Simulation summary

Calculations on orthorhombic bismuth chloride in Cmc2_1, No. 36 with HSE06+D3 yield a formation energy of -1.12 eV/atom. Measurements on BiCl3 (phase not stated) find a formation enthalpy of -379.1 kJ/mol, or -0.9823 eV/atom (298 K).
With DFT (r2SCAN), we obtain for Sm9S8F11 in Imm2 a formation energy of -3.50 eV/atom.
Calculations on monoclinic Nb2Sn5 in C2/m, No. 12 with r2SCAN+rVV10 yield a formation energy of -0.09 eV/atom.
With DFT (r2SCAN), we obtain for Sr2YTaO6 in P21/c a formation energy of -3.47 eV/atom.
Calculations on trigonal titanium(IV) sulfate in P-3, No. 147 with r2SCAN+D4 yield a formation energy of -1.91 eV/atom.
With vdW-DF-cx, we obtain for rhombohedral LaGeI in R-3m, No. 166 a formation energy of -1.16 eV/atom.
Calculations on rhombohedral Ba2Rh3Cu in R-3m, No. 166 with DFT (r2SCAN) yield a formation energy of -0.16 eV/atom.
With DFT (r2SCAN), we obtain for monoclinic Ca2NdMg4Ge4 in C2/m, No. 12 a formation energy of -0.61 eV/atom.
Calculations on LaOBr in Cmcm with r2SCAN+D4 yield a formation energy of -3.30 eV/atom.
With DFT-PBE, we obtain for hexagonal SrCu5 in P6/mmm, No. 191 a formation energy of -0.07 eV/atom.
With DFT (r2SCAN), we obtain for PbMoO4 in P213 a formation energy of -1.95 eV/atom. Experiment gives PbMoO4 (wulfenite, I41/a) a formation enthalpy of -1051.9 kJ/mol (298.15 K).
Calculations on rhombohedral KTa(BO3)2 in R-3, No. 148 with r2SCAN+rVV10 yield a formation energy of -2.80 eV/atom.